Calculated properties

When Au at the Ce position in fluorite ceria is calculated with r2SCAN with HSE06 band edges (remark: such peaks were too low in GaN), the peak photon energy emitted if electron capture by the +1 charge state is radiative is 1.09 eV.

When Sc on Mg's site in Mg3CdTe4 (space group P-43m) (an ordered alloy) is calculated with r2SCAN+rVV10 with HSE06 band edges + a polaron self-interaction correction (remark: such peaks were too low in GaN; this method missed its lab check on levels), the peak photon energy emitted if hole capture by the 0 charge state is radiative is 1.69 eV.

When Mg-site Ti (Ti_{Mg}) in MgZnSe2 (space group P-4m2, #115) (chemically ordered alloy) is calculated with r2SCAN+rVV10 with HSE06 band edges (remark: such peaks were too low in GaN; this method missed its lab check on levels), the peak photon energy emitted if hole capture by the 0 charge state is radiative is 1.53 eV.